With r2SCAN meta-GGA, we obtain for a sheet of InGa5Te6 (-1.2% biaxial strain in its plane) an orientationally averaged effective hole mass (harmonic average) of 0.379 m₀, an energy relative to the unstrained structure of 2.482 meV per atom and an average in-plane stress (tensile positive) of -0.744 N/m.
With r2SCAN meta-GGA, we obtain for alpha-TeO2 (uniaxially strained by -3.6% along [110]) an electron band mass of 0.84 m₀.
With r2SCAN meta-GGA, we obtain for CdGeNAs in P3m1, No. 156 (under 3 GPa) a V/N of 18.8 Å^3/atom.
Calculations on cubic BaTiO3 in Pm-3m, No. 221 with PET-OMAD-S+D3(BJ) (machine-learned potential) yield a min. optical phonon freq. at Γ (imag. as negative) of -141.5 1/cm.